Simulation summary

- Ca9Fe2N8 (C2/m): r²SCAN average atomic basin volume of calcium from Bader analysis 14.5 Å³, average atomic basin volume of iron from Bader analysis 14.6 Å³, average atomic basin volume of nitrogen from Bader analysis 19.3 Å³